Formula; Case; Method; Remark; Result
freestanding (100)-oriented tetragonal Hf₀.₅Zr₀.₅O₂ (P42/nmc) thin film with a thickness of 8 cation layers; cations ordered in alternating Hf and Zr planes, 1 NH₃ added to each face of the 37 Å² surface cell, Miller indices for a 3.6 × 3.6 × 5.2 Å cell; r2SCAN+rVV10; "not checked against measurements; the bare film is only metastable; it may have no barrier to the lower form; only metastable"; E_ads per NH₃ on the clean slab (negative if exothermic) -1.683 eV
Pca2_1 HfO₂ (101) slab in vacuum (8 cation layers); [001] polar axis, 1×2 in-plane cell, 3 F⁻ per 73 Å² cell added to the positive side, each paired with one F replacing O on the negative side; LDA on r2SCAN+rVV10 geometries; "not checked against measurements; includes the effect of the field from its faces' net charge; the bare film is only metastable"; surface charge-pair formation energy E_f with respect to the clean film (per pair, HF in, H₂O out, favorable if negative) -3.521 eV
Pca2_1 ZrO₂ (001) slab in vacuum (6 cation layers); c as polar axis, positive polar surface decorated with Cl⁻ and negative one with H⁺, areal density 1 per 27 Å² each; HSE06 on r2SCAN+rVV10 geometries; "not checked against measurements; rough, as the bare film leaves this phase"; E(products) − E(reactants) per pair of charges put on the faces when the bare slab takes up HCl -0.751 eV